Computed values

At the PBEsol level, the (010) surface plane of TaVO$_{5}$ in P2$_{1}$/m (slab thickness = 7.4 Å) shows an ionization potential of 6.63 eV.
At the BLYP level, LiRh2As in Fm-3m shows a volume of 14.1 Å³ per atom.
At the r2SCAN level, LuScY$_{2}$O$_{6}$ in Cm (remark: doubtful: the cell and its end members may not have kept one structure) shows an energy of mixing from ScYO3 and LuYO3 in the Cm structure of 21.55 meV/atom.
According to PET-OMat-S+D3(BJ) (machine-learned potential), Pb substituting for Al in ScAlSe3 in P3m1 (1 in 7) has a substitution energy of 1.75 eV.
At the vdW-DF level, the (11-20) surface of Ti2CN in R-3m (7.6 Å film) shows a work function of 3.42 eV.
At the SCAN level, the Pb$_{\mathrm{In}}$ defect in ordered In$_{0.5}$Ga$_{0.5}$Sb$_{0.5}$As$_{0.5}$ in R3m (1 out of 7) (remark: doubtful: it includes the strain energy of another functional's geometry) shows a substitution energy of 1.03 eV.
At the revPBE level, the (001) surface plane of W$_{2}$MoSi$_{6}$ in Fmmm (slab thickness = 13.6 Å) shows a work function of 4.35 eV.
At the PBEsol level, CoNiPt$_{2}$ in I4/mmm shows a Drude plasma energy (mean over directions) of 6.419 eV, a Drude plasma energy (in the basal plane) of 6.777 eV, a Drude plasma energy (along c) of 5.637 eV, a resistivity times mean free path, ρλ (mean over directions) of 5.933 10⁻¹⁶ Ω m², a resistivity times mean free path, ρλ (in the basal plane) of 5.184 10⁻¹⁶ Ω m² and a resistivity times mean free path, ρλ (along c) of 8.343 10⁻¹⁶ Ω m².